HSE06 gives the (001) surface of CdTe (Pnma) (15.3 Å thick) a VBM depth below vacuum of 5.73 eV. Experiment gives CdTe (F-43m) an ionisation energy of 5.8 eV.
r2SCAN+D4 gives a V_O⁰ center (site 1 of 3) in K₂O₅S₂ (P2₁/m) (36-atom supercell, referenced to the pure elements) (remark: doubtful: it includes the strain energy of another functional's geometry) a formation enthalpy of 2.91 eV.
HSE06+D3(BJ) predicts that Sb substituting for Mo (next to 3 S and 3 Se) in NbMo3S4Se4 (P-6m2) (16.7% Sb) has a near-Fermi-level density of states (DOS, window half-width ≈ 0.4 eV) of 0.209 states/eV per atom.
PET-OMAD-S (machine-learned potential) predicts that a Bi_Ge center (site 2 of 3) in ordered NbWGe₁.₅Si₂.₅ (Pmm2) (site fraction 1/6) has a substitution energy E_sub of 2.44 eV.
PBEsol gives Mn₄Ni₅Pd (Pmmm) a D_calc of 8.664 g/cc, a mean nearest-neighbour distance of 2.461 Å, an a-axis lattice constant of 2.805 Å, a b-axis length of 3.055 Å, a lattice parameter c of 13.86 Å and a mean separation ⟨d⟩ between manganese and its 12 closest neighbors of 2.579 Å.
PBEsol gives the (001) surface of Rb₂Se₅V (C2) (9.8 Å thick) (remark: not the ground state) a maximum site-projected spin moment of 0.000 μ_B.
MACE-MPA-0 (machine-learned potential) gives a V_O⁰ center (next to 3 Si) in ordered Ge₀.₅Si₀.₅O₂ (Pmmm) (48-atom supercell, referenced to the pure elements) a formation enthalpy of 5.14 eV.
r2SCAN predicts that In substituting for Ca in CaCu2O3 (Pmmn) (1 in 8) has a substitution energy E_sub of 3.16 eV.
r2SCAN+D4 gives a V_As⁰ center (site 3 of 5) in As₅BGa₄ (R3m) (periodic cell with 70 atoms) (remark: doubtful: the moment doesn't fit the electron count, so bands are partly filled on this k-mesh) a total magnetic moment per cell of 0.778 μ_B and a maximum site-projected spin moment of 0.169 μ_B.
sX-LDA gives the (11-20) surface of B₂PSb (R3m) (8.6 Å thick) a VBM depth below vacuum of 5.41 eV.
B3PW91 gives a Zn_Pb center (site 2 of 2) in O₄Pb₃ (Pbam) (site fraction 1/12) a computed max. energy gap near E_F of 2.496 eV and a computed electronic gap between occupied and empty levels of 2.496 eV. Experiment gives undoped O4Pb3 (red lead, P42/mbc) a band gap of 2.14 eV.
PBEsol gives a Fe_Pt center in Cu3Au-type Cu₃Pt (site fraction 1/8) a near-Fermi-level density of states (DOS, window half-width ≈ 0.4 eV) of 0.503 states/eV per atom, a spin polarisation in the vicinity of the Fermi level of -23.82 %, a total magnetic moment per cell of 3.306 μ_B and a maximum site-projected spin moment of 2.920 μ_B.
PBEsol gives the (010) surface of CoPSc (Pnma) (5.6 Å thick) an E_vac − E_F of 3.96 eV.
LDA gives a V_B⁰ center in BNi₂ (Fm-3m) (24-atom supercell, B-rich conditions) (remark: doubtful: it includes the strain energy of another functional's geometry) a formation enthalpy of 2.72 eV.
PBEsol gives the (010) surface of CO₃Sr (P2₁/m) (7.6 Å thick) a surface energy per unit area of 0.71 J m⁻².
r2SCAN predicts that a Sb_Sn center in Ag₄Se₅Sn₂ (C2/m) (site fraction 1/6) has a substitution energy E_sub of 0.42 eV.